Computed values

| Formula | Symmetry | System | Method | Average DOS within approximately ±0.4 eV of the Fermi level [states/eV per atom] |
|---|---|---|---|---|
| NiRh3La2 | R-3m, rhombohedral | Au_Rh center, 1-in-12 replacement | optB88-vdW | 0.657 |